formula & system & method & remark & log10(θ) at adsorption-desorption equilibrium for the intact molecule, 250 °C, reactions ignored \\
\hline
amorphous SiO$_{2}$ with 4.1 OH per 100 Å² of surface & dicarbonyl(cyclopentadienyl)cobalt adsorbed on a full inhibitor layer of acetic acid (bound by AcOH + OH* → C2H3O2* + H2O; 3.4 per nm²), less one molecule per cell,, in-plane cell area 1.45 nm², pressure of the gas 10 Pa & transition-state theory on r2SCAN+rVV10 & not checked against measurements; one patch of a glass that a learned potential made; the slab has a lower form; with estimated vibrations & -7.4 \\
bare TiN(100) & Mo(CO)6 adsorbed on a full inhibitor layer of trimethoxy(propyl)silane (bound by Si(nPr)(OMe)3 → SiC5H13O2* + CH3O*; 1.7 per nm²), less one molecule per cell,, 1.78 nm² cell, gas at 10 Pa & transition-state theory on optB88-vdW//r2SCAN+rVV10 & not checked against measurements; the adsorbed precursor has a lower state, perhaps behind a barrier; with estimated vibrations & -3.6 \\